Simulation summary

formula, case, functional, remark, "core-level Co 2p3/2 binding energy (from the Fermi level, calibrated to one measured line) [eV]"
bare Co(0001) slab, "surface Co atom (bonded to 9 Co, and to 2 C and Co of the adsorbate; 0.3 Å above the adsorbate-free surface's top heavy atom) beside reacted CoCp2 (split into C10H8Co (on Co) and 2 × H (on Co)), at a coverage of 1.19/nm²", PBEsol ΔSCF on r2SCAN+rVV10 geometries, "its lab check passed, but had no case like this; its calibration, in a metal, may not carry over; other products may be lower; about the mean of a spin-split line", 778.11